First-principles data

compound, space group, method, atomic volume [A^3/atom]
Ti3Co3RuAl, C2221, PBEsol, 12.8